Computed values

1. Cs$_{2}$Te$_{3}$ (space group Cmc2$_{1}$): r2SCAN+rVV10 electron mass (along a) 0.23 m_e, electron mass (along c) 0.43 m_e, electron mass (along b) 4.8 m_e
2. YInS3 (space group R-3): r²SCAN volume 23.8 Å³/atom